Calculated properties

The neutral point defect V_N (site 1 of 6) in Y3Sc2AlN6 (space group P3m1) (36-atom cell, from the pure elements) was studied in DFT (r2SCAN), where its formation energy E_f equals 3.19 eV.
A neutral O vacancy (next to 2 Hf) in Ba2HfZrO6 (space group P4/mmm) (30-atom cell, from the pure elements) was studied in DFT (PBE) (remark: doubtful: it includes the strain energy of another functional's geometry), where its formation energy E_f equals 6.73 eV.